{"formula": "B_Si substitutional defect at the (101) twin boundary in C54-type TiSi2", "case": "boundary solute density of one atom per 0.80 nm², a, b and c assigned from shortest to longest axis", "xc": "RPBE", "remark": "not checked against measurements", "E_seg,min (from a substitutional site in bulk TiSi2, negative if bound) [eV]": -0.67}